Computed values

At the r2SCAN meta-GGA level, a Li substitutional on Ga adjacent to a Ca substitutional on Ga (LiGa–CaGa) in wurtzite GaN (charge -2, Cs symmetry, local vibrational mode: the 3rd highest of 5 found about its light atoms, in a phonon gap) (remark: its lab check passed, but had no case like this; the defect has a further local mode, which wasn't calculated; further local modes may be missing) shows an isotope shift Δω of the harmonic mode frequency for the ⁶Li defect relative to the ⁷Li defect of 6.6 cm^-1.
According to r2SCAN meta-GGA, substitutional C (CGe) in diamond-cubic Ge (space group Fd-3m) (at the measured lattice, charge 0, Td symmetry, local vibrational mode: the only one, 3-fold degenerate) has a Δω_harm (¹²C→¹³C at defect C) of -18.8 cm^-1.
At the r2SCAN meta-GGA level, Ca on Hf's site next to Si on Hf's site in monoclinic HfO2 (space group P21/c) (charge -2, C1 symmetry, local vibrational mode: the highest of 2, mainly a stretch of O-Si) (remark: its lab check passed, but had no case like this; the structure may be metastable in r2SCAN) shows a ²⁸Si→³⁰Si isotope shift of the harmonic frequency for the defect's Si atom of -5.8 cm^-1 and a ¹⁶O → ¹⁸O isotope shift of the harmonic frequency for an O atom 1.62 Å from the defect Si atom of -41.7 cm^-1.
According to r2SCAN meta-GGA, a P substitutional on Si adjacent to a C substitutional on Si (PSi–CSi) in low quartz (SiO2) (charge +1, C1 symmetry, local vibrational mode: the 4th highest of 4, in a phonon gap) (remark: its lab check passed, but had no case like this) has a ¹⁶O → ¹⁸O isotope shift of the harmonic frequency for an O atom 1.57 Å from the defect P atom of -28.1 cm^-1.
According to r2SCAN meta-GGA, N on S's site next to Nb on Mo's site in 2H-MoS2 (space group P63/mmc) (2H polytype, at the measured lattice, charge 0, Cs symmetry, local vibrational mode: the highest of 4) has a ν_harm(¹⁵N) − ν_harm(¹⁴N) for isotopic substitution of the defect N of -17.8 cm^-1.
According to r2SCAN meta-GGA, the H interstitial adjacent to a Mg substitutional on Si (H_i–Mg_Si) in 4H-SiC (4H polytype, charge -1, Cs symmetry, local vibrational mode: the 2nd highest of 3, a bend or wag of H across its bond to C) has a Δν_harm (¹²C→¹³C, one C at 1.09 Å from defect H) of -5.3 cm^-1.
At the r2SCAN meta-GGA level, the H interstitial (H_i) in cubic AlAs (charge +1, Cs but nearly C3v symmetry, local vibrational mode: the highest of 6, mainly a stretch of As-H) (remark: rough, as the stretch pulls hard on its neighbours) shows a harmonic frequency shift on replacing the defect's hydrogen with deuterium of -619.5 cm^-1 and a harmonic frequency ratio r = ω(H)/ω(D) for deuterium substitution of the defect's hydrogen of 1.408.
At the r2SCAN meta-GGA level, C on O's site next to Si on Zr's site in monoclinic ZrO2 (space group P21/c) (charge +4, at a 3-fold site of O, C1 symmetry, local vibrational mode: the highest of 3, mainly a stretch of O-C) (remark: its lab check passed, but had no case like this) shows a Δω_harm (¹²C→¹³C at defect C) of -37.0 cm^-1 and a ¹⁶O → ¹⁸O isotope shift of the harmonic frequency for an O atom 1.26 Å from the defect C atom of -30.4 cm^-1.
According to r2SCAN meta-GGA, a Si-on-N antisite adjacent to a Hf substitutional on Si (SiN–HfSi) in β-Si3N4 (charge +4, Cs symmetry, local vibrational mode: the 2nd highest of 4 found about its light atoms, mostly of atoms other than the defect's Si, in a phonon gap) (remark: its lab check passed, but had no case like this; further local modes may be missing) has a ²⁸Si→³⁰Si isotope shift of the harmonic frequency for the defect's Si atom of -0.6 cm^-1.
At the r2SCAN meta-GGA level, the F interstitial adjacent to substitutional B (F_i–B_Si) in diamond cubic Si (space group Fd-3m) (charge 0, C1 but nearly Cs symmetry, local vibrational mode: the highest of 4, mainly a stretch of Si-B) shows an isotopic shift Δν in the harmonic approximation (¹⁰B relative to ¹¹B at the B atom of the defect) of 26.5 cm^-1 and a Δω_harm (²⁸Si→³⁰Si, one Si at 1.77 Å from defect F) of -3.6 cm^-1.
According to r2SCAN meta-GGA, the H interstitial adjacent to a Ge substitutional on Al (H_i–Ge_Al) in alpha-Al2O3 (space group R-3c) (charge -2, C3 symmetry, local vibrational mode: the 2nd highest of 2, a bend or wag of H across its bonds to Ge and Al, 2-fold degenerate) has a harmonic frequency shift on replacing the defect's hydrogen with deuterium of -321.0 cm^-1 and a harmonic frequency ratio r = ω(H)/ω(D) for deuterium substitution of the defect's hydrogen of 1.357.
At the r2SCAN meta-GGA level, Ta on Hf's site next to interstitial H in HfZrO4 (space group Pc) (polar orthorhombic phase, Hf and Zr in alternate (001) planes, charge 0, C1 symmetry, local vibrational mode: the highest of 3, mainly a stretch of Ta-H) shows a harmonic frequency shift on replacing the defect's hydrogen with deuterium of -513.0 cm^-1 and a harmonic frequency ratio r = ω(H)/ω(D) for deuterium substitution of the defect's hydrogen of 1.405.
According to r2SCAN meta-GGA, the O self-interstitial adjacent to the H interstitial (O_i–H_i) in monoclinic InGaZnO4 (space group P2/m) (Ga and Zn ordered in rows, charge -1, C1 but nearly Cs symmetry, local vibrational mode: the 3rd highest of 4 found about its light atoms) (remark: its lab check passed, but had no case like this; the defect has a further local mode, which wasn't calculated) has a Δω_harm (¹⁶O → ¹⁸O at the defect O) of -6.7 cm^-1.
At the r2SCAN meta-GGA level, the H interstitial adjacent to a P substitutional on Si (H_i–P_Si) in zircon-type HfSiO4 (charge 0, Cs symmetry, local vibrational mode: the 5th highest of 6, in a phonon gap) (remark: its lab check passed, but had no case like this) shows a harmonic frequency shift on replacing the defect's hydrogen with deuterium of -51.5 cm^-1 and a harmonic frequency ratio r = ω(H)/ω(D) for deuterium substitution of the defect's hydrogen of 1.066.